{"compound": "indium monoantimonide", "system": "film with its surfaces parallel to the (110) planes, roughly 11 Å in thickness, outermost Sb sites occupied by As", "method": "PBE0@PBE", "calculated VBM–CBM gap [eV]": 1.59}